With HSE06, we obtain for ZnPtO3 in #161 a ρ of 9.781 g/cc, an avg. NN distance r_NN of 1.984 Å, a length of lattice vector a of 5.192 Å, a lattice constant c of 13.46 Å and an average distance between Zn and its 6 nearest neighbours of 2.120 Å.

With r²SCAN, we obtain for CdHgTe2 in #115 ((2,2) superlattice) a ρ of 6.667 g/cc, an avg. NN distance r_NN of 2.841 Å, a length of lattice vector a of 4.652 Å, a lattice constant c of 13.08 Å, an average distance between Cd and its 4 nearest neighbours of 2.840 Å and an average distance between Hg and its 4 nearest neighbours of 2.846 Å.

With HSE06, we obtain for Sc4Se3O4 in #38 a ρ of 4.755 g/cc, an avg. NN distance r_NN of 2.217 Å, a length of lattice vector a of 8.017 Å, a lattice parameter b of 3.579 Å, a lattice constant c of 11.70 Å and a mean Sc-site bond distance (CN = 4) of 2.116 Å.

Calculations on Nb2VAu in #123 with r²SCAN yield a ρ of 10.77 g/cc, an avg. NN distance r_NN of 2.748 Å, a length of lattice vector a of 3.241 Å, a lattice constant c of 6.368 Å and a mean Nb-site bond distance (CN = 14) of 2.977 Å.

Calculations on Mg2CuSn in #216 with PBEsol yield a ρ of 5.056 g/cc, an avg. NN distance r_NN of 2.909 Å, a length of lattice vector a of 6.719 Å and a mean Mg-site bond distance (CN = 8) of 2.909 Å.

With r²SCAN, we obtain for Li6YLuP4 in #12 a ρ of 3.768 g/cc, an avg. NN distance r_NN of 2.528 Å, a length of lattice vector a of 14.90 Å, a lattice parameter b of 4.082 Å, a lattice constant c of 7.068 Å and a conventional unit cell angle β of 118.3 deg.

Calculations on ScTi5 in P-62m with r²SCAN yield a ρ of 4.303 g/cc, an avg. NN distance r_NN of 2.899 Å, a length of lattice vector a of 5.205 Å, a lattice constant c of 4.677 Å and a mean Ti-site bond distance (CN = 12) of 2.954 Å.

With r²SCAN, we obtain for SrLaLiSSe2 in #63 a ρ of 4.487 g/cc, an avg. NN distance r_NN of 2.673 Å, a length of lattice vector a of 4.259 Å, a lattice parameter b of 13.46 Å, a lattice constant c of 10.94 Å and an average distance between Li and its 4 nearest neighbours of 2.511 Å.

Calculations on TiO2 (titania) in #59 with PBEsol yield a ρ of 3.800 g/cc, an avg. NN distance r_NN of 1.860 Å, a length of lattice vector a of 2.999 Å and a lattice parameter b of 3.714 Å. Experimentally, TiO2 (phase not stated) has a density of 4.26 g/cm³.

Calculations on Y2NiP in Amm2 with r²SCAN yield a ρ of 5.466 g/cc, an avg. NN distance r_NN of 2.676 Å, a length of lattice vector a of 3.978 Å, a lattice parameter b of 3.912 Å, a lattice constant c of 10.44 Å and a mean Y-site bond distance (CN = 13) of 3.229 Å.

Calculations on RbNa4CuO2Se in P4/mmm with r²SCAN yield a ρ of 2.980 g/cc, an avg. NN distance r_NN of 2.312 Å, a length of lattice vector a of 4.686 Å, a lattice constant c of 8.931 Å and a mean Rb-site bond distance (CN = 2) of 2.686 Å.

With PBEsol, we obtain for Pd3B2 in #167 a ρ of 9.707 g/cc, an avg. NN distance r_NN of 2.113 Å, a length of lattice vector a of 5.592 Å, a lattice constant c of 12.92 Å and a mean Pd-site bond distance (CN = 4) of 2.164 Å.

With r²SCAN, we obtain for Mg2PbO4 in Fd-3m a ρ of 6.369 g/cc, an avg. NN distance r_NN of 2.077 Å, a length of lattice vector a of 8.737 Å and a mean Mg-site bond distance (CN = 6) of 2.084 Å.

With r²SCAN, we obtain for Nb3Rh in P4/mmm a ρ of 9.441 g/cc, an avg. NN distance r_NN of 2.794 Å, a length of lattice vector a of 4.531 Å, a lattice constant c of 3.269 Å and a smallest separation between any rhodium atom and another atom of 2.794 Å.

With r²SCAN, we obtain for CoCuW2P4 in #164 a ρ of 9.286 g/cc, an avg. NN distance r_NN of 2.357 Å, a length of lattice vector a of 3.349 Å, a lattice constant c of 11.31 Å and a mean Cu-site bond distance (CN = 6) of 2.402 Å.

With HSE06, we obtain for ZnGa2SiP4 in #121 a ρ of 3.751 g/cc, an avg. NN distance r_NN of 2.300 Å, a length of lattice vector a of 5.435 Å, a lattice constant c of 10.69 Å and an average distance between P and its 4 nearest neighbours of 2.342 Å.